compound; symmetry; system; method; result
orthorhombic YLu2TaO7; Cmcm, No. 63; on the lattice of LaLu2TaO7; r2SCAN; calculated direct gap Eg,dir 3.888 eV
tetragonal Zr4N2O5; I4cm, No. 108; +2% biaxial strain in the (110) plane; r2SCAN; calculated direct gap Eg,dir 2.920 eV
rhombohedral KAlSnPbO6; R3, No. 146; -; HSE06; calculated direct gap Eg,dir 1.812 eV
Si2C3; C2/m; -1% uniaxial strain along [100]; r2SCAN; calculated direct gap Eg,dir 1.743 eV
rhombohedral GeSb6S10; R-3m, No. 166; -3% biaxial strain in the (0001) plane; HSE06; calculated direct gap Eg,dir 0.813 eV
SnZn7S7Se; P3m1; -; HSE06; "calculated direct gap Eg,dir 1.388 eV; median optical excitation energy 6.417 eV"
Ba2SiTeSe3; P21/m; -; B3LYP; calculated direct gap Eg,dir 3.094 eV
ScSb3Se4Te2; -; sheet, +2% uniaxial strain in its plane, at right angles to a shortest lattice vector; r2SCAN; calculated direct gap Eg,dir 1.402 eV